LDA gives a sheet of Pt3Se4Te2 [P3m1] (2 layers) an average DOS within approximately ±0.2 eV of the Fermi level of 0.314 states/eV per atom.
LDA gives N2 Nb1 Ta1(11-20) surface [P-6m2] (film 8.9 angstroms in thickness) an average DOS within approximately ±0.2 eV of the Fermi level of 0.547 states/eV per atom.
r2SCAN predicts that As1 Nb1 P1 Ta1(100) surface [Imm2] (film 6.7 angstroms in thickness) has an average DOS within approximately ±0.2 eV of the Fermi level of 0.566 states/eV per atom.
RPBE gives Hf1 Ni2 Sb1(10-10) surface [P63/mmc] (film 7.3 angstroms in thickness) an average DOS within approximately ±0.2 eV of the Fermi level of 0.600 states/eV per atom.
PBEsol gives the (010) surface of Sc2Pt3Si2 [Pbam] (13.0 Å film) an average DOS within approximately ±0.2 eV of the Fermi level of 0.391 states/eV per atom.
PBEsol predicts that diniobium carbide(11-20) surface [P-3m1] (film 6.2 angstroms in thickness) has an average DOS within approximately ±0.2 eV of the Fermi level of 0.854 states/eV per atom.
PBE predicts that C1 N1 Nb2(110) surface [P4/mmm] (film 8.8 angstroms in thickness) has an average DOS within approximately ±0.2 eV of the Fermi level of 0.491 states/eV per atom.
PBE predicts that hexagonal iron selenide(10-10) surface [P63/mmc] (film 6.6 angstroms in thickness) has an average DOS within approximately ±0.2 eV of the Fermi level of 1.060 states/eV per atom, a spin polarization P close to the Fermi level of -31.13 % and a largest atomic spin magnetic moment of 2.663 Bohr magnetons.
PBE predicts that Ni1 Sn2 Zn1(10-10) surface [P-3m1] (film 7.3 angstroms in thickness) has an average DOS within approximately ±0.2 eV of the Fermi level of 0.666 states/eV per atom.
r2SCAN+SOC gives the (110) surface of Hf2TiC3 [I4/mmm] (11.3 Å film) an average DOS within approximately ±0.2 eV of the Fermi level of 0.135 states/eV per atom.
PBEsol predicts that C1 N1 Zr3(0001) surface [R-3] (film 5.3 angstroms in thickness) has an average DOS within approximately ±0.2 eV of the Fermi level of 0.776 states/eV per atom.
PBE predicts that a thin film exposing the (11-20) face of manganese antimonide (around 8 angstroms thick, outermost manganese swapped out for titanium) has an average DOS within approximately ±0.2 eV of the Fermi level of 0.822 states/eV per atom, a spin polarization P close to the Fermi level of 44.22 % and a largest atomic spin magnetic moment of 2.941 Bohr magnetons.
r2SCAN gives Ge1 Si1 Ti1(110) surface [Fdd2] (film 6.4 angstroms in thickness) an average DOS within approximately ±0.2 eV of the Fermi level of 0.576 states/eV per atom.
PBE+D3(BJ) predicts that a thin film exposing the (001) face of copper (around 7 angstroms thick, outermost copper swapped out for antimony) has an average DOS within approximately ±0.2 eV of the Fermi level of 0.291 states/eV per atom.
PBEsol predicts that Ag1 Cu2 Ni1(100) surface [I-4m2] (film 7.4 angstroms in thickness) has an average DOS within approximately ±0.2 eV of the Fermi level of 0.639 states/eV per atom.
PBEsol gives L10 NiFe [P4/mmm] an average DOS within approximately ±0.2 eV of the Fermi level of 0.626 states/eV per atom, a mean Fermi velocity ⟨vF⟩ of 4.536 10⁵ m/s, a spin polarization P close to the Fermi level of -27.62 % and a largest atomic spin magnetic moment of 2.530 Bohr magnetons. When Fe0.5Ni0.5 (alloy, Fm-3m) is measured, the ordered moment is 2.54 μB (single crystal, for Fe, 300 K, disordered, neutron scattering).
r2SCAN predicts that CrB-type molybdenum monoboride(001) surface (film 7.7 angstroms in thickness) has an average DOS within approximately ±0.2 eV of the Fermi level of 0.628 states/eV per atom.
PBE gives Cl1 N1 Ti2(10-10) surface [P-3m1] (film 10.5 angstroms in thickness) an average DOS within approximately ±0.2 eV of the Fermi level of 0.538 states/eV per atom.
PBE predicts that Co1 Ni1 Pt2(110) surface [Pmmm] (film 8.6 angstroms in thickness) has an average DOS within approximately ±0.2 eV of the Fermi level of 1.203 states/eV per atom, a spin polarization P close to the Fermi level of -57.12 % and a largest atomic spin magnetic moment of 1.961 Bohr magnetons.
PBE gives alpha-calcium(110) surface (film 17.4 angstroms in thickness) an average DOS within approximately ±0.2 eV of the Fermi level of 1.375 states/eV per atom.
LDA predicts that Hf3 Zr2(001) surface [C2/m] (film 7.2 angstroms in thickness) has an average DOS within approximately ±0.2 eV of the Fermi level of 1.446 states/eV per atom.
PBEsol gives C54-titanium disilicide(001) surface (film 4.3 angstroms in thickness) an average DOS within approximately ±0.2 eV of the Fermi level of 0.793 states/eV per atom.
PBE predicts that Ag1 Ti2(110) surface [I4/mmm] (film 4.0 angstroms in thickness) has an average DOS within approximately ±0.2 eV of the Fermi level of 1.482 states/eV per atom.
PBE gives the (010) surface of TaNb2N3 [Amm2] (4.4 Å film) an average DOS within approximately ±0.2 eV of the Fermi level of 0.992 states/eV per atom.